Calculated properties

| formula | symmetry | system | method | remark | result |
|---|---|---|---|---|---|
| NbIrCu4 | F-43m | - | GGA-PBEsol | without LO-TO splitting | ω_max(Γ) 399 1/cm |
| La2ScAlO6 | P-6m2 | - | SOGGA | - | theoretical direct gap E_g,dir 1.528 eV |
| In5Ga3P4As4 | R3m | - | r²SCAN | - | orientationally averaged effective hole mass (harmonic average) 0.135 m0 |
| PdO2F2 | P-1 | - | SevenNet-0+D3(BJ) (machine-learned potential) | - | ΔH_f -0.7 eV/atom |
| SnSi4CGe4 | I-4m2 | - | MACE-MPA-0 (machine-learned potential) | - | bulk modulus 75 GPa |
| Ba2LaRuO6 | R-3 | +1% strain applied along the [0001] axis | MGGAC | - | net spin moment 0.3 μB per atom |
| SrCaAg4Ge2S8 | P222 | - | HSE | - | atomic volume 22 Å³/atom |
| Hf9Pd11 | I4/m | at p = 4 GPa | GGA-PBEsol | - | atomic volume 17 Å³/atom |
| Sr3NiN2O | P4/mmm | - | EV93 | - | max. atomic spin moment m_s 1.016 Bohr magnetons |
| ScBiSb2S3Te3 | Pm | - | HSE06+D3(BJ) | - | theoretical band gap 0.8 eV |
| SnSi5 | P2/c | in the unit cell of GeSi5 | HSE | - | theoretical direct gap E_g,dir 0.635 eV |
| V2Sn | I4/mmm | - | rSCAN | - | atomic volume 16 Å³/atom |